Simulation summary

L10 PdAu by PBE → ΔH_mix from the Fm-3m end members Au and Pd -79.47 meV per atom
L12 PdAu3 by r2SCAN → ΔH_mix from the Fm-3m end members Au and Pd -87.27 meV per atom